[DFT (LDA)] Ru2GaAl (space group P4/mmm): density of states N(E) averaged over approximately E_F ± 0.2 eV = 0.789 states/eV per atom, Fermi velocity averaged over the Fermi surface = 4.735 10⁵ m/s, isotropic shear modulus μ (Hill approximation) = 113.9 GPa, aggregate Young's modulus Y (VRH) = 294.7 GPa, elastic constant C11 = 355.9 GPa, elastic constant C12 = 179.9 GPa
[WC] Hf2Ta3Pt (space group R-3m), on the lattice of Hf2V3Pt: density of states N(E) averaged over approximately E_F ± 0.2 eV = 0.603 states/eV per atom